compound & symmetry & system & method & remark & ΔE relative to the P-6m2 ordered structure (30% unlike pairs) [meV/atom] \\
\hline
SSeW & P-6m2, #187 & P-6m2 ordered phase, 35% dissimilar pairs & rev-vdW-DF2 & doubtful: it includes the strain energy of another functional's geometry & -1.844 \\
ordered GaTe$_{0.5}$Se$_{0.5}$ & P3m1, #156 & - & PBE+D3(BJ) & - & -0.011 \\